DFT results

Task: estimate the r2SCAN result for Ta3RhCo4Ir4 (P2/m).
Answer: average nearest-neighbor distance at the 12-coordinate Ta site 2.673 Å

Task: estimate the r2SCAN result for Ta4InGa (C2/m).
Answer: average nearest-neighbor distance at the 12-coordinate Ta site 2.982 Å

Q: What does r2SCAN give for Ta2PdNiSi4 (Pm)?
A: The average nearest-neighbor distance at the 12-coordinate Ta site is 2.823 Å.

Task: estimate the r2SCAN result for TiTaAl6 (C2/m).
Answer: average nearest-neighbor distance at the 12-coordinate Ta site 2.819 Å

Task: estimate the r2SCAN result for W2Ta3Ni (Cm).
Answer: average nearest-neighbor distance at the 12-coordinate Ta site 2.894 Å

Q: What does PBEsol give for TaAg4 (C2/m)?
A: The average nearest-neighbor distance at the 12-coordinate Ta site is 2.860 Å.